{"formula": "ε-Au3In(100) slab", "case": "7.1 Å film", "xc": "PW91", "remark": "doubtful: it includes the strain energy of another functional's geometry", "specific surface energy [J/m²]": 0.5}
{"formula": "SnPbSi4Ge6", "sg": "#1", "xc": "revTPSS", "remark": "doubtful: it includes the strain energy of another functional's geometry", "E_form [eV/atom]": 0.1}
{"formula": "NbBiCl", "sg": "#156", "case": "sheet, 3 layers", "xc": "rev-vdW-DF2", "mean nearest-neighbor separation [Å]": 2.708, "thickness excluding van der Waals radii [Å]": 19.50, "average layer-to-layer distance [Å]": 7.691}
{"formula": "ilmenite-type ZnTiO3", "case": "vanadium-on-titanium substitution, 1 in 8", "xc": "PBEsol", "cell spin magnetic moment [Bohr magnetons]": 1, "maximum atom-resolved spin moment [Bohr magnetons]": 0.681}
{"formula": "SnPbSi10Ge12", "sg": "#1", "case": "V_Ge[0] (site 6 of 12), 24-atom cell", "xc": "PBEsol", "calculated energy gap between occupied and unoccupied states [eV]": 0.000}
{"formula": "Bi2Sb2S3Te3", "sg": "Cm", "xc": "LDA", "E_form [eV/atom]": -0.2}
{"formula": "ScAl2N3(0001) slab", "sg": "#164", "case": "12.7 Å film", "xc": "PBE", "CBM depth below vacuum [eV]": 1.4}
{"formula": "orthorhombic tridymite (SiO2)", "sg": "C2221", "case": "(110) surface, 13.2 Å film", "expt.": "SiO2 (amorphous): mean surface energy 0.259 J/m² (296 K, surface enthalpy, dried precipitated silica gel, heat of solution calorimetry)", "xc": "PET-OMat-S (machine-learned potential)", "specific surface energy [J/m²]": 1.8}
{"formula": "MgAl", "sg": "Pmma", "xc": "PBE", "average volume per atom [Å3/atom]": 19}
{"formula": "Si5C2Ge3", "sg": "#160", "case": "H_i[0], 30-atom cell, from the pure elements", "xc": "revPBE", "remark": "doubtful: it includes the strain energy of another functional's geometry", "energy of formation [eV]": 0.2}
{"formula": "Be3ZnO4", "sg": "#121", "case": "V_Zn[0], under +0.5% of biaxial strain in the (001) plane, 40-atom cell", "xc": "PBEsol", "mean radial shift ⟨Δr⟩ of the defect's first neighbours (negative if inward) [Å]": 0.033, "greatest distance moved by any host atom [Å]": 0.055}
{"formula": "CoAg", "sg": "P63/mmc", "xc": "PBEsol", "cell parameter a [Å]": 2.666, "c [Å]": 8.920, "ρ_calc [g/cm3]": 10.09, "mean nearest-neighbor separation [Å]": 2.666, "shortest interatomic distance [Å]": 2.666}
{"formula": "Cs6BiSb", "sg": "P4/mmm", "xc": "PBE", "E_mix (ref. Cs3Sb and Cs3Bi, both Fm-3m) [meV atom⁻¹]": 0.674}
{"formula": "3R-MoS2", "sg": "R3m", "case": "sheet, 5 layers", "xc": "SevenNet-l3i5+D3(BJ) (machine-learned potential)", "energy of cleavage [J/m²]": 0.6}
{"formula": "CuAg3In4S8", "sg": "#6", "xc": "LAK", "remark": "doubtful: it includes the strain energy of another functional's geometry", "E_mix (ref. AgInS2 and CuInS2, both Ama2) [meV atom⁻¹]": 12.03}
{"formula": "Ni3Cu3Sn2", "sg": "#187", "xc": "PET-OMat-S (machine-learned potential)", "C44 [GPa]": 46.32}